Calculated properties

## CaLaO2 (space group I41/amd)
r²SCAN, from the optical spectrum results
intraband plasma frequency: 4.84 eV

## rubidium copper selenide Rb3Cu5Se5 (space group Imm2, orthorhombic)
r²SCAN+rVV10, from the optical spectrum results
intraband plasma frequency: 1.86 eV

## GaAl2 (space group P4/nmm)
r²SCAN+rVV10, from the optical spectrum results
intraband plasma frequency: 11.73 eV

## SrNd2B15H2 (space group I4/mmm)
r²SCAN, from the optical spectrum results
intraband plasma frequency: 4.00 eV

## calcium hafnium zirconium nitride CaHfZrN3 (space group P3m1, trigonal)
r²SCAN, from the optical spectrum results
intraband plasma frequency: 4.39 eV

## Sr3FeVReO9 (space group P63mc)
r²SCAN, from the optical spectrum results
intraband plasma frequency: 1.37 eV

## intermetallic BaHg (space group Pm-3m, cubic)
r²SCAN+rVV10, from the optical spectrum results
intraband plasma frequency: 5.13 eV

## K3C4S (space group P3m1)
r²SCAN+rVV10, from the optical spectrum results
intraband plasma frequency: 2.41 eV

## strontium lanthanum oxide Sr3LaO4 (space group P4/nmm, tetragonal)
r²SCAN, from the optical spectrum results
intraband plasma frequency: 2.29 eV

## HfTi5N4 (space group C2/m)
r²SCAN, from the optical spectrum results
intraband plasma frequency: 3.24 eV

## Li63Al8N8 (space group P3m1), wavelength: 800, thickness: 10
r²SCAN, from the optical spectrum results
intraband plasma frequency: 5.13 eV

## intermetallic Ni2RhIr2 (space group Immm, orthorhombic)
r²SCAN, from the optical spectrum results
intraband plasma frequency: 5.40 eV

## HgNSi (space group P-3m1, trigonal), wavelength: 633, thickness: 10
r²SCAN+rVV10, from the optical spectrum results
intraband plasma frequency: 4.66 eV

## calcium bismuth oxide CaBi3O6 (space group R-3, rhombohedral)
r²SCAN, from the optical spectrum results
intraband plasma frequency: 2.69 eV

## NbWO4 (space group Cmmm)
r²SCAN, from the optical spectrum results
intraband plasma frequency: 4.49 eV

## CCaLu3O3 (space group R3m, rhombohedral)
r²SCAN, from the optical spectrum results
intraband plasma frequency: 3.68 eV

## MoB (space group I41/amd), wavelength: 1240, thickness: 10
r²SCAN, from the optical spectrum results
intraband plasma frequency: 5.55 eV

## intermetallic CaAg (space group Cmcm, orthorhombic)
r²SCAN, from the optical spectrum results
intraband plasma frequency: 5.07 eV

## lithium tin germanide Li3SnGe2 (space group Cmcm, orthorhombic)
r²SCAN, from the optical spectrum results
intraband plasma frequency: 5.94 eV

## calcium yttrium telluride CaY3Te4 (space group Pm-3m, cubic)
r²SCAN, from the optical spectrum results
intraband plasma frequency: 4.99 eV

## Zr3C2Cl2 (space group P-3m1)
r²SCAN, from the optical spectrum results
intraband plasma frequency: 2.91 eV

## LiPo4Te3 (space group P4/nmm, tetragonal)
r²SCAN, from the optical spectrum results
intraband plasma frequency: 7.12 eV

## PtTe (space group P63/mmc)
r²SCAN+rVV10, from the optical spectrum results
intraband plasma frequency: 7.10 eV

## intermetallic Mg5ZnGa2 (space group I4/mcm, tetragonal)
r²SCAN, from the optical spectrum results
intraband plasma frequency: 5.69 eV